Simulation summary

orthorhombic BaSrZrTiO6 [Pmmm, No. 47] by SevenNet-0 (machine-learned potential) (remark: doubtful: the cell and its end members may not have kept one structure) → formation energy referenced to the P4/mmm phases of Ba2ZrTiO6 and Sr2ZrTiO6 2.285 meV/atom